According to rev-vdW-DF2, substitutional F at a top-layer Si site of Co/Si-terminated CoSi2(110) (F does not stay on-site when relaxed) (remark: this method missed its lab check on pure metals) has an E_sub (F from HF(g) − ½H2(g), Si to Si(s)) of 0.20 eV and a segregation energy relative to the equivalent site 3.8 Å below the surface (negative if this site is favored) of -2.62 eV.

At the BEEF-vdW on rescaled rev-vdW-DF2 geometries level, Co/Si-terminated CoSi(100) with one Co atom 4.3 Å below the surface replaced by In (remark: the same calculation in rev-vdW-DF2 missed its lab check on pure metals; the clean slab may be magnetic) shows an In-for-Co substitutional energy with μ(In) = E(InH3, gas) − (3/2)E(H2, gas) and μ(Co) = E(FM bulk Co) per atom of 2.38 eV.

At the rev-vdW-DF2 level, Cu substituting for one Si atom in the outermost atomic layer of Si-terminated TaSi2(10-12) (remark: this method missed its lab check on pure metals; metastable, as a structure with a displaced host atom lies lower) shows a substitutional formation energy E_form (Cu supplied by solid copper, Si removed to solid silicon) of 1.68 eV and a segregation energy relative to the equivalent site 4.2 Å below the surface (negative if this site is favored) of 0.40 eV.

According to RPBE on rescaled rev-vdW-DF2 geometries, a single Cl dopant replacing a host atom 4.4 Å under the Ru(10-11) surface (remark: the same calculation in rev-vdW-DF2 missed its lab check on pure metals) has an E_sub (Cl from HCl(g) − ½H2(g), Ru to Ru(s)) of 4.87 eV.

According to BEEF-vdW on rescaled rev-vdW-DF2 geometries, a single Zn dopant replacing a host atom 4.4 Å under the W(110) surface (remark: the same calculation in rev-vdW-DF2 missed its lab check on pure metals) has a substitutional formation energy E_form (Zn supplied by solid zinc, W removed to solid tungsten) of 1.20 eV.

At the r2SCAN+rVV10 on rescaled rev-vdW-DF2 geometries level, a single Ti-for-Si substitution 1.6 Å under the mixed Ni–Si termination of NiSi(010) (cell edges b₀ < a₀ < c₀) (remark: the same calculation in rev-vdW-DF2 missed its lab check on pure metals) shows a substitutional formation energy E_form (Ti supplied by solid titanium, Si removed to solid silicon) of 0.34 eV and a segregation energy relative to the equivalent site 5.0 Å below the surface (negative if this site is favored) of -0.40 eV.

According to RPBE on rescaled rev-vdW-DF2 geometries, a single Ir-for-Ni substitution 4.2 Å under the mixed Al–Ni termination of NiAl(110) (remark: the same calculation in rev-vdW-DF2 missed its lab check on pure metals) has an Ir-on-Ni substitutional formation energy E_form with chemical potentials from the elemental solids (Ni ferromagnetic) of -0.46 eV.

According to BEEF-vdW on rescaled rev-vdW-DF2 geometries, the Si-terminated NbSi2(10-12) slab with Mg substituted at one Si site 1.9 Å below the surface (remark: the same calculation in rev-vdW-DF2 missed its lab check on pure metals) has a substitutional formation energy E_form (Mg supplied by solid magnesium, Si removed to solid silicon) of 2.00 eV and a segregation energy relative to the equivalent site 4.1 Å below the surface (negative if this site is favored) of 0.35 eV.

At the r2SCAN+rVV10 on rescaled rev-vdW-DF2 geometries level, one Ge atom replacing one Al atom 2.3 Å under the Al-terminated (001) face of theta-phase CuAl2 (remark: the same calculation in rev-vdW-DF2 missed its lab check on pure metals) shows a substitutional formation energy E_form (Ge supplied by solid germanium, Al removed to solid aluminum) of 0.66 eV.

According to rev-vdW-DF2, Ta_Ni in NiSi2(111) (Si-terminated, site depth 3.8 Å) (remark: this method missed its lab check on pure metals; a whole plane shifted sideways, so it may depend on the slab's size) has a Ta-on-Ni substitutional formation energy E_form with chemical potentials from the elemental solids (Ni ferromagnetic) of 2.65 eV.

According to PBEsol on r2SCAN geometries, W-site In in amorphous W2N (averaged over sites) (remark: not checked against measurements; a learned potential made the glass) has a substitution energy with bulk In and bulk W as reference states of 1.08 eV.

According to BEEF-vdW on rescaled rev-vdW-DF2 geometries, Ag substituting for one Al atom in the outermost atomic layer of Al-terminated Al3Ti(110) (remark: the same calculation in rev-vdW-DF2 missed its lab check on pure metals) has a substitutional formation energy E_form (Ag supplied by solid silver, Al removed to solid aluminum) of 0.50 eV and a segregation energy relative to the equivalent site 5.4 Å below the surface (negative if this site is favored) of -0.70 eV.

According to r2SCAN+rVV10 on rescaled rev-vdW-DF2 geometries, one germanium atom incorporated in delta-phase Ni2Si at the nickel lattice site 0.7 Å below the (100) surface terminated by nickel (germanium atom shifts off its nominal site on relaxing, crystal axes b < a < c) (remark: the same calculation in rev-vdW-DF2 missed its lab check on pure metals; the clean slab may be magnetic) has a Ge-on-Ni substitutional formation energy E_form with chemical potentials from the elemental solids (Ni ferromagnetic) of 0.14 eV.

At the BEEF-vdW on rescaled rev-vdW-DF2 geometries level, Sb incorporated at one Si lattice site lying 2.1 Å under the mixed Ru/Si termination of CsCl-type RuSi(110) (remark: the same calculation in rev-vdW-DF2 missed its lab check on pure metals) shows a substitutional incorporation energy (Sb source: gaseous SbH3 minus 3/2 H2, Si sink: crystalline Si) of 1.09 eV and a segregation energy relative to the equivalent site 4.2 Å below the surface (negative if this site is favored) of -0.07 eV.

According to BEEF-vdW on rescaled rev-vdW-DF2 geometries, a single C dopant replacing a host atom 4.4 Å under the Mo(110) surface (C does not stay on-site when relaxed) (remark: the same calculation in rev-vdW-DF2 missed its lab check on pure metals) has a C-on-Mo formation energy E_form (chemical potentials: gas-phase CH4 − 2 H2 for C, elemental solid for Mo) of 3.84 eV.

At the rev-vdW-DF2 level, one O dopant at a first-layer Ti lattice site of the Ti(0001) slab (O does not stay on-site when relaxed) (remark: this method missed its lab check on pure metals; magnetic, but relaxed without spin; metastable, as the impurity lies lower away from the site) shows a substitution energy ΔE_sub (O reservoir: H2O gas minus H2, Ti reservoir: solid Ti) of -2.43 eV and a segregation energy relative to the equivalent site 4.5 Å below the surface (negative if this site is favored) of -1.00 eV.

At the r2SCAN level, Cu-site Ag in amorphous Cu50Zr50 (averaged over sites) (remark: not checked against measurements; a learned potential made the glass) shows a substitution energy with bulk Ag and bulk Cu as reference states of 0.58 eV.

According to RPBE on rescaled rev-vdW-DF2 geometries, N_Ir in IrSi(011) (Si-terminated, site depth 0.6 Å) (nitrogen atom shifts off its nominal site on relaxing, crystal axes b < a < c) (remark: the same calculation in rev-vdW-DF2 missed its lab check on pure metals) has a substitutional incorporation energy (N source: gaseous NH3 minus 3/2 H2, Ir sink: crystalline Ir) of 2.78 eV.

At the RPBE on rescaled rev-vdW-DF2 geometries level, Ti in place of one Rh atom 4.5 Å below the stepped Rh(211) surface (remark: the same calculation in rev-vdW-DF2 missed its lab check on pure metals) shows a substitutional formation energy E_form (Ti supplied by solid titanium, Rh removed to solid rhodium) of -2.18 eV.

At the BEEF-vdW on rescaled rev-vdW-DF2 geometries level, W in place of one Si atom 5.1 Å below the Si-terminated C49-TiSi2(021) surface (axes a < c < b) (remark: the same calculation in rev-vdW-DF2 missed its lab check on pure metals; the real surface would probably be partly covered by its own adatoms) shows a substitutional formation energy E_form (W supplied by solid tungsten, Si removed to solid silicon) of 2.56 eV.

At the r2SCAN+rVV10 on rescaled rev-vdW-DF2 geometries level, one P dopant at a first-layer Ir lattice site of the Ir(100) slab (P does not stay on-site when relaxed) (remark: the same calculation in rev-vdW-DF2 missed its lab check on pure metals; the real surface reconstructs, unlike this one) shows a substitutional incorporation energy (P source: gaseous PH3 minus 3/2 H2, Ir sink: crystalline Ir) of -2.13 eV and a segregation energy relative to the equivalent site 3.8 Å below the surface (negative if this site is favored) of -3.49 eV.

At the PBEsol on r2SCAN geometries level, W-site Ag in amorphous W4N (averaged over sites) (remark: not checked against measurements; a learned potential made the glass) shows a substitution energy with bulk Ag and bulk W as reference states of 1.56 eV.

At the rev-vdW-DF2 level, zinc substituted for one silicon atom 1.4 Å beneath the silicon-terminated (011) surface of RhSi with the MnP-type structure (cell edges b₀ < a₀ < c₀) (remark: this method missed its lab check on pure metals) shows a substitutional formation energy E_form (Zn supplied by solid zinc, Si removed to solid silicon) of 1.55 eV and a segregation energy relative to the equivalent site 4.2 Å below the surface (negative if this site is favored) of 0.05 eV.

According to rev-vdW-DF2, W_Mo in MoSi2(112) (tetragonal, Si-terminated, site depth 1.1 Å) (remark: this method missed its lab check on pure metals) has a substitutional formation energy E_form (W supplied by solid tungsten, Mo removed to solid molybdenum) of 0.48 eV and a segregation energy relative to the equivalent site 5.0 Å below the surface (negative if this site is favored) of 0.02 eV.